Within HSE06 (partly with r2SCAN force constants) + T-matrix and Boltzmann transport, Ir on C's site in 4H-SiC in P63mc (4H polytype, quasi-cubic (k) C site, charge +1, no free-carrier scattering, averaged over directions) (remark: the same calculation in r2SCAN missed its lab check on dopants that give free carriers; the defect's scattering is probably a little low; from a small supercell, whose images affect the defect strongly) is found to have a lattice thermal conductivity at room temperature for a defect concentration of 1 × 10¹⁷ cm⁻³ of 466 W m-1 K-1, a lattice thermal conductivity κ_L (300 K, 1e18 defects/cm³) of 436 W m-1 K-1, a κ_lat(300 K) at a defect concentration of 1×10¹⁹ cm⁻³ of 333 W m-1 K-1 and a lattice contribution to the thermal conductivity at room temperature with 1 × 10²⁰ defects per cm³ of 138 W m-1 K-1.